Calculated properties

Within r²SCAN+U, 6H-MnSrO3 (P6_3/mmc, #194) is found to have a conduction-band effective mass of 3.30 m_e.

Within r2SCAN, AuSbOS (P2_1, #4) is found to have a hole band mass in a direction inclined at 4° to [100] of 1.5 m_e, a hole effective mass along b of 6.2 m_e and a mh* (4° from c*) of 14 m_e.